Calculations on ordered Hf1.5Zr0.5N (C2/m) with r2SCAN meta-GGA yield a mass density of 11.54 g/cm³, an energy relative to competing phases of 10 meV atom⁻¹, a crystal binding energy relative to isolated atoms of 7.13 eV/atom and a total density of states (TDOS) at EF of 0.74 per eV per atom.